Simulation summary

Within hybrid DFT (HSE06), the N–N complex (N(O)–N(O)) in o-hafnia (#29) (charge +3, spin 1/2, on the O site with 3 Hf at a mean 2.10 Å and the O site with 4 Hf at a mean 2.18 Å, about C1 symmetry, nucleus: Hf with 5 O at 1.96 to 2.16 Å and 2 N at 2.24 to 2.40 Å, 2.4 Å from the atom with the most spin) (remark: the electron may be partly the host's own; the isotropic part lacks core polarization) is found to have a ¹⁷⁷Hf A-tensor eigenvalue of smallest magnitude of -4.48 MHz, an intermediate-magnitude principal value of the ¹⁷⁷Hf hyperfine tensor of -25.2 MHz and a ¹⁷⁷Hf principal hyperfine coupling constant (largest in magnitude) of -26.1 MHz.